DFT results

monoclinic hafnium vanadium tin sulfide HfV2SnS8 (space group P2/m) by rVV10 → mean distance from the Hf site to its 6 nearest neighbours 2.553 Å
monoclinic HfSnS2Se2 (space group Cm) by r2SCAN+D3(BJ) → mean distance from the Hf site to its 6 nearest neighbours 2.622 Å
monoclinic magnesium hafnium tin oxide Mg2Hf2SnO8 (space group C2/m) by HSE → mean distance from the Hf site to its 6 nearest neighbours 2.083 Å
monoclinic ordered HfSe0.5Te0.25S1.25 (space group Cm) by r2SCAN+rVV10 → mean distance from the Hf site to its 6 nearest neighbours 2.616 Å